harmonic transition-state theory on r2SCAN+rVV10//rev-vdW-DF2 run on cyclo[C(O)CCHCHCHCCHCH]* → CHCHCCHCHCHCCO* on Rh(100) (remark: the same calculation in rev-vdW-DF2 missed its lab check on barriers) finished: log10(k_1/s⁻¹), forward step, T = 200 °C = 4.1, log10(k_1/s⁻¹), forward step, T = 300 °C = 5.8, log10(k_1/s⁻¹), forward step, T = 400 °C = 6.9, base-10 logarithm of the reverse reaction rate constant in s⁻¹ at 300 °C = -5.8
harmonic transition-state theory on optB88-vdW//rev-vdW-DF2 run on reaction Al(iPr-amd)(CH3)* → Al(CH3)* + iPr-amd* on Al/Cu-terminated θ-CuAl2(101), iPr-amd: N,N'-diisopropylacetamidinate (remark: the same calculation in rev-vdW-DF2 missed its lab check on barriers; the surface itself rearranges) finished: log10(k_1/s⁻¹), forward step, T = 200 °C = -1.4, log10(k_1/s⁻¹), forward step, T = 300 °C = 0.9, log10(k_1/s⁻¹), forward step, T = 400 °C = 2.6, log10 of the reverse rate constant in s⁻¹ at 300 °C, per site at unit coverages = 3.8
harmonic transition-state theory on RPBE//rev-vdW-DF2 run on reaction Ru(dmbd)(CO)3* → Ru(dmbd)(CO)2* + CO* on Al-terminated RuAl(100) precovered with 14.9 Al per nm², 1.61 nm² cell, dmbd: 2,3-dimethylbutadiene (remark: the surface itself rearranges; an adsorbed state may be short-lived; the saddle has no imaginary mode on a rigid slab; the layer is metastable; the saddle is mainly another motion than the bond's breaking; may be too fast, as any rise to the separated fragments isn't counted; the reactant is unbound in this method, so this means little) finished: log10(k_1/s⁻¹), forward step, T = 200 °C = 7.0, log10(k_1/s⁻¹), forward step, T = 300 °C = 8.0, log10(k_1/s⁻¹), forward step, T = 400 °C = 8.7
harmonic transition-state theory on rev-vdW-DF2 run on the reaction Ru(cyclo[C(CHCH3)CHCHCHCH])* → Ru* + cyclo[C(CHCH3)CHCHCHCH]* on Ru(10-11) (remark: this method missed its lab check on barriers; an adsorbate's ring lies on the surface, and has nearly left its metal) finished: log10(k_1/s⁻¹), forward step, T = 200 °C = 10.1, log10(k_1/s⁻¹), forward step, T = 300 °C = 10.6, log10(k_1/s⁻¹), forward step, T = 400 °C = 10.9